| Compound | Symmetry | Case | Functional | Result |
|---|---|---|---|---|
| HfSe2 | - | antimony on the selenium site (Sb(Se)) in a sheet, at an equibiaxial in-plane strain of -0.8%, 1 of every 24 replaced | DFT (PBEsol) | a-axis lattice constant 3.678 Å; thickness t measured between outermost atomic centres 3.530 Å; average nearest-neighbor distance at the 3-coordinate dopant site 2.878 Å; per-atom area change ΔA/A_0 0.000 % |
| In2AlSb3 | P3m1 | - | DFT (PBEsol) | a-axis lattice constant 4.529 Å; unit-cell parameter c 11.07 Å |
| InGa2Al3N6 | P3m1 | Si substituting for Ga (site 1 of 2), 25% Si | DFT (PBEsol) | a-axis lattice constant 3.160 Å; unit-cell parameter c 16.34 Å; average nearest-neighbor distance at the 4-coordinate dopant site 1.846 Å; relative change in volume per atom 1.925 % |
| ZrSnS2Se2 | P3m1 | - | PBE+D3(BJ) | a-axis lattice constant 3.708 Å; unit-cell parameter c 11.92 Å |